## triclinic TiSnGeSiO8 (P1, #1)
GGA-PBEsol results
remark: doubtful: the cell and its end members may not have kept one structure
E_mix (ref. Sn2GeSiO8 and Ti2GeSiO8, both C2): 5.539 meV/atom